{"formula": "Au4Mg2SiGeS6Se2", "sg": "Cm", "xc": "PBE0-1/3", "remark": "doubtful: it includes the strain energy of another functional's geometry", "mixing energy relative to Au2MgSiS3Se and Au2MgGeS3Se in the Cm structure [meV per atom]": 0.520}